First-principles data

Formula & Space group & System & Theory & Remark & Result \\
\hline
TiAgAl₅ & #8 & - & PBEsol & - & average volume per atom 16 A^3/atom \\
B₄TeSe₃S₄ & #1 & - & r2SCAN & - & one-third of the trace of the high-frequency dielectric tensor 4.355; orientationally averaged refractive index in the long-wavelength limit 2.087 \\
TiIrP & #62 & neutral titanium-on-iridium antisite, relative to the pure elements, supercell of 24 atoms & SevenNet-0 (machine-learned potential) & - & defect formation enthalpy ΔH_f -0.5 eV \\
Bi2Sb2Ga2Te9 & C2/m & sheet, 2 layers & HISS & - & calculated smallest direct gap 0.735 eV \\
Zr₃Ga₃Al(100) surface & #12 & film thickness 9.7 Å & LDA & - & workfunction 3.6 eV \\
LiSn₃BiTe₅(11-20) surface & #160 & film thickness 8.8 Å & PET-OMAD-S (machine-learned potential) & - & surface energy per unit area 0.3 J/m^2 \\
Cs3RbK2Sb2 & P3m1 & (11-20) surface, 15.4 Å film & HSE06 & doubtful: it includes the strain energy of another functional's geometry & surface energy per unit area 0.2 J/m^2 \\
In₄AlAsSb₄(100) surface & #44 & film thickness 9.0 Å & HSE06 & - & nearest-neighbor distance averaged over all atoms 2.720 Å; z_max − z_min of the slab's atomic positions 7.727 Å; shortest interatomic distance 2.611 Å \\
WGeAs & #12 & - & HISS & - & calculated band-gap energy 0.0 eV \\
BaNiGa₂(11-20) surface & #166 & film thickness 8.3 Å & PBEsol & - & surface energy per unit area 0.9 J/m^2 \\
Ti₃MoSi₄ & #36 & - & r2SCAN & - & a 7.326 Å; cell length b 9.890 Å; unit-cell edge length c 6.395 Å; crystal density 5.045 g/cm^3; nearest-neighbor distance averaged over all atoms 2.461 Å; shortest interatomic distance 2.377 Å \\
La₂Cr₂CSi₂ & #139 & substitutional antimony impurity at the silicon site, 10% Sb substitution & r2SCAN & - & a 4.040 Å; unit-cell edge length c 16.30 Å; average nearest-neighbor distance at the 4-coordinate dopant site 2.751 Å; change in cell volume per atom 0.717 % \\
Rh8Cu & I4/mmm & (100) surface, 8.0 Å film & PBEsol & - & near-Fermi-level density of states (DOS, window half-width ≈ 0.2 eV) 1.718 states/eV per atom \\
UIrSi₃ & #107 & neutral silicon-on-iridium antisite, 25-atom host supercell & PBEsol & - & near-Fermi-level density of states (DOS, window half-width ≈ 0.4 eV) 1.351 states/eV per atom; electron spin polarization in an energy window around E_F 54.02 %; total magnetic moment per cell 9.658 μ_B; maximum site-projected spin moment 1.796 μ_B \\
CaAuZn₃(110) surface & #63 & film thickness 15.3 Å & HSE06 & doubtful: it includes the strain energy of another functional's geometry & surface energy per unit area 0.7 J/m^2 \\
MgZr₃Ru₂ & #123 & - & PET-MAD-S 1.6 (machine-learned potential) & - & average volume per atom 19 A^3/atom \\
Rb2KRhCl6 & P-3m1 & neutral Rh interstitial, 30-atom cell & r2SCAN & - & total magnetic moment per cell 1 μ_B; maximum site-projected spin moment 0.388 μ_B \\
Ba₅AgZn₄(110) surface & #123 & film thickness 5.7 Å & HSE06 & - & workfunction 2.4 eV \\
KRbReBr₆ & #216 & - & PBEsol & not the ground state & modulus of rigidity (Hill average) 7.05 GPa; Young's modulus E in the Hill approximation 18.08 GPa; highest Γ-point phonon frequency of the simulation cell 216.5 1/cm; maximum site-projected spin moment 2.297 μ_B; Poisson's ratio (Voigt–Reuss–Hill average) 0.283; polycrystalline longitudinal sound velocity 2.228 km/s \\
Sc₄ZrAg₃ & #123 & substitutional gold impurity at the silver site (14-fold site), on 1 of 12 sublattice sites & SOGGA11 & doubtful: it includes the strain energy of another functional's geometry & substitutional energy -1.2 eV \\
Hf₂PdGe₂ & #127 & - & r²SCAN+D3(BJ) & - & near-Fermi-level density of states (DOS, window half-width ≈ 0.4 eV) 0.356 states/eV per atom \\
Sc₈AsPS₄ & #38 & - & MACE-MPA-0 (machine-learned potential) & - & highest Γ-point phonon frequency of the simulation cell 380.1 1/cm \\
PbTi₂O₅(100) surface & #59 & film thickness 5.6 Å & HSE12s & - & calculated smallest direct gap 4.174 eV \\
Cu3Au-type TiIr₃ & - & substitutional lanthanum impurity at the titanium site, on 1 of 8 sublattice sites & HSE06 & - & near-Fermi-level density of states (DOS, window half-width ≈ 0.4 eV) 0.523 states/eV per atom \\